Calculated properties

BeMg₄Si₅F₃₀ (P1); r²SCAN; net spin moment 0.00 μ_B/atom
Hf₂Te₅ (C2/m); r2SCAN+rVV10; net spin moment 0.00 μ_B/atom
RhMn₆Si (Fm3̄m); r²SCAN; net spin moment 0.71 μ_B/atom
ZrErSbO₅ (Pbcn); r2SCAN+rVV10 (remark: 4f moments left out); net spin moment 0.00 μ_B/atom
CuCo2Se3 (P-3m1); r²SCAN; net spin moment 0.00 μ_B/atom
VFeCs₂Se₄ (P4₂22); r2SCAN+rVV10 (remark: the magnetic order is undecided); net spin moment 0.00 μ_B/atom
AuRh₅C₄ (P3̄); r²SCAN; net spin moment 0.00 μ_B/atom
Al5N4 (P-3m1); r²SCAN; net spin moment 0.00 μ_B/atom